{"formula": "CsMoF3", "sg": "Pm-3m, cubic", "xc": "DFT (PBE)", "density of states within about 0.2 eV of the Fermi energy [states/eV per atom]": 0.165, "near-EF spin polarization [%]": 99.84, "largest atomic spin magnetic moment [μ_B]": 4.116}
{"formula": "WMo3Se5Te3", "sg": "P3m1, trigonal", "xc": "HSE06 hybrid DFT", "theoretical minimum vertical band gap [eV]": 0.483}
{"formula": "VSnSe3S", "case": "sheet, -0.8% biaxial strain in its plane", "xc": "RPBE", "remark": "doubtful", "work function [eV]": 5.27}
{"formula": "In2ScAlN4", "sg": "P3m1", "case": "on the lattice of In2GaAlN4", "xc": "DFT (PBE)", "Hill shear modulus [GPa]": 53.39, "E_VRH [GPa]": 145.2, "C11 [GPa]": 253.6, "C12 [GPa]": 134.5, "C13 [GPa]": 126.8}